r2SCAN+rVV10 run on C24H20O10S2 (space group No. 2) finished: mh* along a = 13 mₑ
DFT-r2SCAN run on titanite (calcium titanosilicate) (space group No. 15) finished: K/G = 1.81, longitudinal sound velocity vL = 8.19 km s⁻¹, vt = 4.62 km s⁻¹, average speed of sound = 5.14 km s⁻¹, Debye temperature = 678 K, minimum lattice thermal conductivity = 1.9 W/m·K